compound  case  method  ionization potential (IP) [eV]
HfSSe  ultrathin sheet  r²SCAN  6.20